DFT results

Compound, Symmetry, Case, Method, Remark, "Eb(solute–vacancy), with Eb > 0 for attraction [eV]"
AuAl2, No. 225, "vacancy-mediated indium diffusion, replacing aluminum, with an aluminum-site vacancy as its partner", optB86b-vdW on r2SCAN geometries, not checked against measurements, 0.17
V2AlC, P63/mmc, "Fe migration by the vacancy mechanism, on Al's site, paired with a vacancy of Al", DFT-r2SCAN, not checked against measurements, -0.08
VN, No. 187, "vacancy-mediated rhodium diffusion, replacing nitrogen, with a nitrogen-site vacancy as its partner", optB86b-vdW on r2SCAN geometries, not checked against measurements; may not be converged with the cell's size; the host rearranges differently round the pair and the lone vacancy, 1.39
NiAl, No. 221, "vacancy-mediated lanthanum diffusion, replacing aluminum, with an aluminum-site vacancy as its partner", optB86b-vdW on r2SCAN geometries, not checked against measurements; the host rearranges differently round the pair and the lone vacancy, 1.76
TaN, P-6m2, "Li migration by the vacancy mechanism, on Ta's site, paired with a vacancy of Ta", RPBE on r2SCAN geometries, not checked against measurements; a structure wasn't relaxed in its final electronic state, 0.75
WSi2, No. 139, "vacancy-mediated palladium diffusion, replacing silicon, with a silicon-site vacancy as its partner", optB86b-vdW on r2SCAN geometries, not checked against measurements; may not be converged with the cell's size, -0.28
NbSi2, No. 180, "vacancy-mediated sodium diffusion, replacing silicon, with a silicon-site vacancy as its partner", PBEsol on r2SCAN geometries, not checked against measurements, 0.70
Ni3Si, No. 221, "vacancy-mediated bismuth diffusion, from substitutional Bi on the Ni sublattice plus an Ni vacancy, the most stable pair having Bi on an Si site", optB86b-vdW on r2SCAN geometries, not checked against measurements; the host rearranges differently round the pair and the lone vacancy, 1.68
RhSi, No. 62, "vacancy-mediated palladium diffusion, substitutional on the Rh site, paired with a Rh vacancy, b < a < c setting", optB86b-vdW on r2SCAN geometries, not checked against measurements, 0.15
TaSi2, No. 180, "vacancy-mediated scandium diffusion, replacing tantalum, with a tantalum-site vacancy as its partner", RPBE on r2SCAN geometries, not checked against measurements, 0.12
TiTaN2, No. 141, "vacancy-mediated zinc diffusion, ordered-alloy cell, substitutional defect at N as a complex with a N monovacancy", PBEsol on r2SCAN geometries, not checked against measurements, 0.79
ZrB2, No. 191, "vacancy-mediated hafnium diffusion, replacing zirconium, with a zirconium-site vacancy as its partner", DFT-r2SCAN, not checked against measurements; may not be converged with the cell's size, 0.03